DFT results

PBEsol gives trigonal Al₂GaScN₄ (P3m1) (-0.75% (0001) biaxial strain) an E_strain of 1.525 meV atom⁻¹ and a mean biaxial stress (tension positive) of -2.705 GPa.
PBEsol predicts that Sc3AlN4 (C2/m) (-1.6% biaxial strain in the (001) plane) (remark: without LO-TO splitting) has a highest phonon wavenumber at q = 0 (without LO–TO splitting) of 684 cm-1.
LDA gives trigonal InB₅N₄P₂ (P3m1) a ΔEf of -0.07 eV per atom.
PBEsol gives monoclinic AlGa₃Sc₃N₇ (Cm) a ΔEf of -1.11 eV per atom.
PBEsol gives YAlN2 (R-3m) a θD from elastic constants of 646.1 K.
HSE06 predicts that orthorhombic FeAuOSe (Cmme) has a largest local magnetic moment (spin contribution) of 3.620 μ_B.
rSCAN predicts that hexagonal Re₃LaSi₂ (P6/mmm) (+2% (0001) biaxial strain) (remark: doubtful: the k-mesh, or the interpolation on it, may be too coarse) has a mean density of states in a window of roughly ±0.2 eV centred on EF of 0.778 states/eV per atom.
LDA predicts that orthorhombic InAlTi₆C₂ (Pmma) (-1.5% (100) biaxial strain) has a mean density of states in a window of roughly ±0.4 eV centred on EF of 0.657 states/eV per atom.